First-principles data

Calculations on NaLiSnSe2 in C2/m with r²SCAN+rVV10 yield an electron mass (along b) of 0.17 m_e, an electron mass (at 18° from c) of 0.26 m_e and an electron mass (at 18° from the normal to the bc plane) of 0.49 m_e.
Calculations on monoclinic ScSbS3 in P21/m with r²SCAN+rVV10 yield an electron mass (along b) of 0.37 m_e, an electron mass (at 7° from a) of 1.4 m_e and an electron mass (at 7° from the normal to the ab plane) of 3.4 m_e.
With DFT-r2SCAN, we obtain for orthorhombic Li2O in Pnma an electron mass (along c) of 0.75 m_e, an electron mass (along b) of 0.82 m_e and an electron mass (along a) of 0.91 m_e.
Calculations on CdCl2-type NiCl2 in R-3m with r²SCAN+U+rVV10 yield an electron mass (in the ab plane) of 2.8 m_e.
Calculations on KCN4HO5 in Cc with DFT-r2SCAN yield an electron mass (along b) of 3.6 m_e, an electron mass (at 8° from the normal to the ab plane) of 6.1 m_e and an electron mass (at 8° from a) of 9.2 m_e.
With r²SCAN+rVV10, we obtain for CaFe2O4-type BaDy2S4 an electron mass (along b) of 0.30 m_e, an electron mass (along c) of 0.62 m_e and an electron mass (along a) of 1.0 m_e.
With r²SCAN+rVV10, we obtain for triclinic C14H8Ag2N8 in P-1 an electron mass (at 20° from c) of 0.87 m_e, an electron mass (at 15° from a) of 2.4 m_e and an electron mass (at 19° from the normal to the ac plane) of 3.1 m_e.
With DFT-r2SCAN, we obtain for orthorhombic BaLaON in Pmc21 an electron mass (along a) of 0.47 m_e, an electron mass (along b) of 0.51 m_e and an electron mass (along c) of 0.53 m_e.
Calculations on monoclinic CrI3 with r²SCAN+U+rVV10 yield an electron mass (at 11° from [101]) of 0.97 m_e, an electron mass (along b) of 4.5 m_e and an electron mass (at 12° from [10−1]) of 4.8 m_e.
Calculations on RbRaUO4 in I4mm with r²SCAN+U yield an electron mass (in the ab plane) of 2.0 m_e and an electron mass (along c) of 26 m_e.
With DFT-r2SCAN, we obtain for AuGaS2 in Pc an electron mass (at 13° from a) of 0.26 m_e, an electron mass (at 13° from the normal to the ab plane) of 0.43 m_e and an electron mass (along b) of 1.2 m_e.
With DFT-r2SCAN, we obtain for SrCdTc2O8 in I-4 an electron mass (in the ab plane) of 2.1 m_e and an electron mass (along c) of 0.70 m_e.